When Y2HfP3 [P-3m1] is calculated with PBEsol, the formation energy from the elements is -1.6 eV per atom.
We ran HSE06 on VRuRhZn [F-43m] and found that its formation energy from the elements is -0.6 eV per atom.
We ran r2SCAN on ordered InP0.125As0.375Sb0.5 [#160] and found that its formation energy from the elements is -0.3 eV per atom.
We ran PBEsol on CdGaSbS [#160] and found that its formation energy from the elements is -0.4 eV per atom.
When Ta2HfAsP2 [Amm2] is calculated with r2SCAN+SOC, the formation energy from the elements is -0.9 eV per atom.
We ran MACE-MPA-0 (machine-learned potential) on ZrPdIn [Cmcm] and found that its formation energy from the elements is -0.5 eV per atom.
We ran LDA on Al2Ga2P2AsSb [Pmm2] and found that its formation energy from the elements is -0.4 eV per atom.
We ran HSE06 on Au4Ga3 [I4/mmm] and found that its formation energy from the elements is -0.2 eV per atom.